Computed values

When a Ra dopant on a Rb site (5-fold site) in H1 O2 Rb1 S1 (C2/m, No. 12) (1 in 8) is calculated with optB86b-vdW, the calculated energy separation between the highest filled and lowest empty states is 0.497 eV.

When Ca1 In1 La1 Zn1 (F4̄3m, No. 216) is calculated with r²SCAN, the density of states N(E) averaged over approximately EF ± 0.2 eV is 0.463 states/eV per atom and the mean Fermi speed is 4.876 10⁵ m/s.

We ran r²SCAN on a neutral Mn-on-Fe antisite in Mn3Fe3Ge2 (P-6m2) (24-atom cell, from the pure elements) and found that its formation enthalpy is -0.16 eV.

When Cu4 F4 O1 S1 Se2 Sr4 (I4mm, No. 107) is calculated with AM05 (remark: doubtful: it includes the strain energy of another functional's geometry), the E_f is -2.14 eV/atom.

We ran LDA on a neutral Ti vacancy (next to 4 O) in Ti8CO4 (P-4m2) (26-atom cell, from the pure elements) (remark: doubtful: it includes the strain energy of another functional's geometry) and found that its formation enthalpy is 1.89 eV.

We ran PBEsol on the Ga-III(001) surface (11.2 Å film) and found that its surface energy γ is 0.55 J/m2. Experimentally, Ga (Cmce) has a mean surface energy of 0.767 J/m² (283 to 293 K).

We ran r²SCAN on Ir1 Mg1 Sc2 (Fm3̄m, No. 225) and found that its lattice constant a is 6.673 angstrom.

When F6 Ga1 Y1 (Fm3̄m, No. 225) is calculated with PBEsol (remark: without LO-TO splitting), the maximum zone-center phonon frequency (no LO-TO splitting) is 638 cm^-1.

We ran PBEsol on a (100) film of ZrRu2Si2 (about 8 Å thick (on the ordered crystal's own axes), with Co for the outermost Ru) and found that its calculated band gap is 0.00 eV.

We ran HSE06 on the (11-20) surface of Y4N3 (R-3m) (3.5 Å film) and found that its calculated band gap is 0.00 eV.

We ran PET-OMAD-S (machine-learned potential) on a neutral Sc vacancy defect (next to 4 In and 8 Sc) in Ga1 In1 Sc6 (P4/mmm, No. 123) (32-atom cell, from the pure elements) and found that its formation enthalpy is 1.59 eV.

We ran PBEsol+DMFT on a Ti dopant on a Zr site in In1 Mn4 Zr1 (F4̄3m, No. 216) (1 in 4) and found that its largest local d moment surviving at long times in the paramagnet is 1.124 μB and its instantaneous d-shell moment (maximum over sites) is 2.308 μB.

When B8 La1 U1 W2 (Amm2, No. 38) is calculated with PBEsol, the E_f is -0.48 eV/atom.

When S2 Ta1 (R3̄m, No. 166) is calculated with TM, the density of states N(E) averaged over approximately EF ± 0.4 eV is 0.469 states/eV per atom.

When the (001) surface of Na5InO4 (Pmmn) (10.9 Å film) is calculated with r²SCAN, the ionization energy is 4.54 eV.

When a slab model of the (100) surface of Hf1 S8 Sn2 Zr1 (about 12 Å thick) is calculated with HISS, the ionization energy is 6.94 eV.